{"compound": "half-Heusler ScPtBi", "method": "PBEsol", "G_VRH [GPa]": 46.45, "Young's modulus (Voigt–Reuss–Hill average) [GPa]": 122.2, "C11 [GPa]": 164.8, "C12 [GPa]": 83.16, "C44 [GPa]": 50.64, "Poisson's ratio (Hill)": 0.316}
{"compound": "Sr3CaSiGeO8", "space_group": "C2", "method": "rigid-ion Morse (force field)", "G_VRH [GPa]": 27.54, "Young's modulus (Voigt–Reuss–Hill average) [GPa]": 73.00, "maximum phonon frequency at Γ (simulation cell) [cm^-1]": 889.8, "ΔE_mix vs. F222 Sr4SiGeO8 and F222 Ca4SiGeO8 [meV atom⁻¹]": 7.408, "Poisson's ratio (Hill)": 0.325, "vL (polycrystal) [km/s]": 5.109}